First-principles data

According to r2SCAN with semicore states, an O atom (bonded to 1 In, 1 Ga and 1 Zn at 1.84 to 2.04 Å) in amorphous 1:4:1 indium-gallium-zinc oxide (non-defective cell, melt-quench realization 4) (remark: such values missed their lab check; a learned potential made the glass) has an oxygen-17 quadrupolar coupling C_Q of 5.69 MHz.